Calculated properties

chalcopyrite CuTlSe2, at the lattice parameters of CuInSe2
functional: r²SCAN
lowest optical phonon at the zone centre (negative if imaginary): 41.26 cm⁻¹

orthorhombic Ge1 Mg1 O4 Zn1 in Imma
functional: r2SCAN+D3(BJ)-ATM
remark: doubtful
hole mass (harmonic mean over directions): 1.392 m_e

cubic Cd3 O4 Sr1 in Pm-3m
functional: WC
density of states within about 0.2 eV of the Fermi level: 0.160 states/eV per atom

orthorhombic Hf1 Sn1 Ti2 in Pmmm
functional: HSE
remark: without LO-TO splitting
highest zone-center phonon: 225 cm-1

orthorhombic Mg1 Pb2 S1 Se2 in Imm2
functional: HSE
formation energy: -0.8 eV/atom

Ga3AlPAs3 in P3m1, +1% biaxial strain in the (0001) plane
functional: PET-OMat-S+D3(BJ) (machine-learned potential)
volume: 23 Å³/atom

nickel(II) orthosilicate spinel, biaxially strained by +3% in the (111) plane
functional: HSE
lattice constant a: 8.147 Å
density: 5.155 g/cm³
mean distance to the nearest neighbour: 1.783 Å
shortest distance from Si to its first shell of neighbours: 1.663 Å
longest distance from Si to its first shell of neighbours: 1.670 Å
strain normal to the (111) plane: -2.354 %
experiment: unstrained Ni2SiO4 (spinel, Fd-3m): a = 8.045 Å; unstrained Ni2SiO4 (γ (spinel), Fd-3m): density = 5.348 g/cm³ (296 K, X-ray diffraction)

rhombohedral Cd1 Mg1 Se4 Zn2 in R3m, at the lattice parameters of MgCdZn2S4
functional: r²SCAN
remark: without LO-TO splitting
highest zone-center phonon: 376 cm-1

rhombohedral Al1 Rh3 Sr2 in R-3m, at the lattice parameters of Ca2Rh3Al
functional: GGA-PBEsol
resistivity times mean free path, ρλ (along c): 17.04 10⁻¹⁶ Ω m²

SrZn2P2 in I4/mmm
functional: SOGGA11
electron effective mass: 0.26 m_e

orthorhombic Bi1 Cu3 S2 Te2 in Cmm2
functional: HSE
calculated band gap: 0.0 eV

cubic Ag1 Ca1 Eu1 Mg1 in F-43m
functional: SOGGA
remark: not the ground state
magnetic moment: 1.8 μB/atom

Cd7S2Se3Te2 in R3m
functional: HSE12s
calculated band gap: 0.8 eV

Ti3C in Cmmm
functional: r2SCAN+D3(BJ)-ATM
volume: 14 Å³/atom

tetragonal As1 Te1 Y1 in P4/nmm, under an applied pressure of 3 GPa
functional: GGA-PBEsol
density of states within about 0.2 eV of the Fermi level: 0.343 states/eV per atom

trigonal Al6 As1 N5 in P31m
functional: HISS
calculated band gap: 4.7 eV

orthorhombic gallium in Cmcm, under an applied pressure of 12 GPa
functional: r²SCAN
remark: doubtful
mean Fermi velocity: 15.22 10⁵ m/s

tetragonal C2 N2 Ti1 V3 in I4/mmm
functional: r²SCAN
volume: 9 Å³/atom

tetragonal Hf1 Mo2 Si2 Zr1 in I4mm
functional: PET-MAD-S 1.6 (machine-learned potential)
formation energy: -0.7 eV/atom

monoclinic Al2 K1 Na1 Po3 Te1 in C2
functional: HSE
volume: 33 Å³/atom

cubic Ca1 In1 Mg1 Sc1 in F-43m
functional: LDA
remark: without LO-TO splitting
highest zone-center phonon: 235 cm-1

cubic Al1 Co2 Si1 in Fm-3m, (110) biaxial strain, ε∥ = +1.6%, ε⊥ = 0
functional: HSE
calculated band gap: 0.0 eV

orthorhombic Ca3 F2 Sn1 in Cmcm
functional: HSE
lowest optical phonon at the zone centre (negative if imaginary): 50.06 cm⁻¹

cubic Al4 Hf1 Sc1 in F-43m
functional: HSE
formation energy: -0.5 eV/atom

BaMg2As2O8 in R-3, at 4.5 GPa
functional: DD-r2SCANH
calculated band gap: 7.6 eV

tetragonal In1 La3 Mg2 in P4/mmm
functional: GGA-PBEsol
bulk modulus: 39 GPa

bromellite (beryllia), biaxially strained by +1.5% in the (11-20) plane
functional: r²SCAN
energy relative to the unstrained cell: 4.474 meV/atom
mean in-plane stress, positive in tension: 7.392 GPa

cubic Ag1 C1 Co3 in Pm-3m
functional: r²SCAN
magnetic moment: 1.0 μB/atom

trigonal Cd2 Pb1 S2 Te1 in P3m1
functional: HSE
calculated smallest direct gap: 1.217 eV
hole mass (harmonic mean over directions): 0.348 m_e

orthorhombic Al2 B2 Ga1 P5 in Imm2, at the lattice parameters of GaAl2B2As5
functional: HSE12
calculated band gap: 1.8 eV

Sn3Ge8Pb in P3m1, -2.25% biaxial strain in the (11-20) plane
functional: GFN1-xTB (tight binding)
lowest optical phonon at the zone centre (negative if imaginary): 20.40 cm⁻¹

monoclinic O3 Sn2 Zn1 in P2_1/m
functional: GGA-PBEsol
mean electronic relative permittivity: 6.924
long-wavelength refractive index (mean over directions): 2.631